wurtzite BN, -2.4% uniaxial deformation along [11-20]
functional: GFN1-xTB (tight binding)
energy relative to the unstrained cell: 9.676 meV/atom
uniaxial stress, positive in tension: -22.25 GPa

InAl3N4 in R3m, +1.2% biaxial strain in the (0001) plane
functional: CHGNet 0.3.0 (machine-learned potential)
energy relative to the unstrained cell: 2.983 meV/atom
mean in-plane stress, positive in tension: 3.378 GPa

AlAsGaIn<sub>2</sub>P<sub>3</sub> in Cm, no. 8, biaxially strained by +0.5% in the (010) plane
functional: PBEsol
energy relative to the unstrained cell: 0.522 meV/atom
mean in-plane stress, positive in tension: 0.716 GPa

Hg3ZnSeTe3 in Pmm2, +2.4% biaxial strain in the (001) plane, other dimensions held
functional: PBEsol
energy relative to the unstrained cell: 10.40 meV/atom
mean in-plane stress, positive in tension: 2.089 GPa

AlB<sub>3</sub>N<sub>4</sub> in Pm, no. 6, -1.5% uniaxial deformation along [001]
functional: r2SCAN+rVV10
energy relative to the unstrained cell: 2.133 meV/atom
uniaxial stress, positive in tension: -5.297 GPa

δ-GaSe, +1% uniaxial deformation along [1-100]
functional: PET-OMat-S+D3(BJ) (machine-learned potential)
energy relative to the unstrained cell: 0.639 meV/atom
uniaxial stress, positive in tension: 0.825 GPa

Br<sub>4</sub>CsGeRb in I4mm, no. 107, biaxially strained by -2% in the (110) plane
functional: MACE-MPA-0+D3(BJ) (machine-learned potential)
energy relative to the unstrained cell: 2.840 meV/atom
mean in-plane stress, positive in tension: -0.617 GPa

ordered Ba<sub>0.5</sub>Ca<sub>0.5</sub>F in R-3m, no. 166, -0.8% uniaxial deformation along [11-20]
functional: CAM-B3LYP
energy relative to the unstrained cell: 0.431 meV/atom
uniaxial stress, positive in tension: -0.378 GPa